First-principles data

At the PET-OMAD-S (machine-learned potential) level, Ag4Al3 (R3m) shows a volume per atom of 16.3 Å^3/atom. At the GAM level, MnNiSe2S2 (Cm) (remark: doubtful: it includes the strain energy of another functional's geometry) shows a ΔH_mix relative to MnNiS4 (C2/m) and MnNiSe4 (C2/m) of -3.601 meV atom⁻¹. According to PBEsol, Al-site Si in Pd3Al (P4/mbm) (1 out of 8) has a density of electronic states g(E) within roughly 0.4 eV on either side of the Fermi level of 0.583 states/eV per atom. At the HSE06 level, a neutral Sr-on-Ca antisite in SrCa2TeO6 (R-3) (40-atom cell, from the pure elements) (remark: doubtful: it includes the strain energy of another functional's geometry) shows a defect formation energy of 0.10 eV. According to PBEsol, ZrMnGe (I4/mmm) has a ΔHf of -0.62 eV atom⁻¹. At the rMS-RPBEl level, Sr6Te2SeI6 (C2/m) shows a directional harmonic mean hole mass ⟨1/mh*⟩⁻¹ of 0.873 mₑ. According to r²SCAN, Ga8Al4As2BiSb9 (Cm) (far pair) has an E_int of the pair (< 0 for attraction) of -0.094 eV. According to optB88-vdW, In-site Sn in RhPdIn2 (P4/mmm) (1 out of 16) (remark: doubtful: it includes the strain energy of another functional's geometry) has a substitutional energy of 0.32 eV.